Task: estimate the r2SCAN result for the 24 Ga atoms in reduced-density amorphous InGaZnO$_4$ (ρ = 5.53 g cm⁻³) (defect-free, melt-quenched sample 6) (remark: not checked against measurements; a learned potential made the glass).
Answer: mean initial-state Ga 1s binding-energy shift (of the 21 bonded to 4 O, relative to the mean of all) 0.01 eV and mean initial-state Ga 1s binding-energy shift (of the 3 bonded to 5 O, relative to the mean of all) -0.08 eV